DFT results

Pca2_1 Hf₀.₅Zr₀.₅O₂:(Y,Sc) with 6.25% Y and 6.25% Sc on the cation sublattice and 3.12% charge-compensating V_O on the O sublattice (stress-free, one quasi-random Hf14Zr14Y2Sc2O62 cell, uniform polarization reversal with the polar and spacer layers swapping roles) was studied in HSE06 on r²SCAN+rVV10 geometries (remark: not checked against measurements; the polar phase is strongly distorted), where its energy barrier for polarization reversal equals 37.7 meV per formula unit.
polar orthorhombic (Pca21) HfO2 with Nd on 6.25% of the cation sites and compensating vacancies on 1.56% of the O sites (stress-free, one quasi-random Hf30Nd2O63 cell, uniform polarization reversal through the tetragonal structure) was studied in r2SCAN (remark: not checked against measurements; the tetragonal structure is distorted), where its energy barrier for polarization reversal equals 57.8 meV per formula unit, its energy offset of the reversed-polarization state from the starting state, without dopant migration equals 34.9 meV per formula unit and its spontaneous polarization P_s (half the switched charge along c) equals 46.7 μC cm⁻².
the polar Pca2₁ phase of HfO₂ with 3.12 cat.% Ca and compensating vacancies on 1.56% of O sites ((111) film at +1% biaxial strain, one quasi-random Hf31CaO63 cell, uniform polarization reversal through the tetragonal structure) was studied in HSE06 on r²SCAN+rVV10 geometries (remark: not checked against measurements; the tetragonal structure is no minimum here, so the path may pass by others), where its energy barrier for polarization reversal equals 60.2 meV per formula unit.
Within r²SCAN+rVV10, ZrO₂ (Pca2₁) ((111) film at -2% biaxial strain, uniform polarization reversal with oxygen crossing the cation planes, through Pbcm) (remark: not checked against measurements) is found to have an energy barrier for polarization reversal of 112.6 meV per formula unit, a spontaneous polarization P_s (half the switched charge along c) of 64.1 μC cm⁻² and an out-of-plane component of the spontaneous polarization (P_s) of 38.3 μC cm⁻².
wurtzite AlN doped with 8.33% B on the cation sites (stress-free, one quasi-random Al44B4N48 cell, lowest unconstrained path found for polarization reversal in 48 formula units) was studied in PBEsol (remark: not checked against measurements), where its energy barrier for polarization reversal equals 83.5 meV per formula unit.
wurtzite ZnO doped with 16.7% Mg on the cation sites ((0001) film at +2% biaxial strain, one quasi-random Zn40Mg8O48 cell, uniform polarization reversal through the layered hexagonal structure) was studied in r²SCAN+rVV10 (remark: not checked against measurements), where its energy barrier for polarization reversal equals 124.8 meV per formula unit and its energy offset of the reversed-polarization state from the starting state, without dopant migration equals -0.1 meV per formula unit.
polar orthorhombic (Pca21) ZrO₂ with Al on 6.25% of the cation sites and F on 3.12% of the anion sites (stress-free, one quasi-random Zr30Al2O62F2 cell, uniform polarization reversal through the tetragonal structure) was studied in LDA (remark: not checked against measurements), where its energy barrier for polarization reversal equals 41.8 meV per formula unit, its energy offset of the reversed-polarization state from the starting state, without dopant migration equals 24.6 meV per formula unit and its spontaneous polarization P_s (half the switched charge along c) equals 48.7 μC cm⁻².
Within LDA, wurtzite ZnO doped with 66.7% Mg on the cation sites ((0001) film at +2% biaxial strain, one quasi-random Mg32Zn16O48 cell, uniform polarization reversal through the layered hexagonal structure) (remark: not checked against measurements) is found to have an energy barrier for polarization reversal of 30.0 meV per formula unit and an energy offset of the reversed-polarization state from the starting state, without dopant migration of -0.3 meV per formula unit.